Calculated properties

Crystal	Symmetry	Theory	Remark	Result
YCoNi3Sn intermetallic	P2/m	r2SCAN	doubtful: a missing or small moment may come from starting with too little spin, or none	average distance between Ni and its 8 nearest neighbours 2.533 Å; average distance between Co and its 8 nearest neighbours 2.463 Å
Sc6NiPd2Zn3 intermetallic	Cmmm	PBEsol	-	average distance between Ni and its 8 nearest neighbours 2.775 Å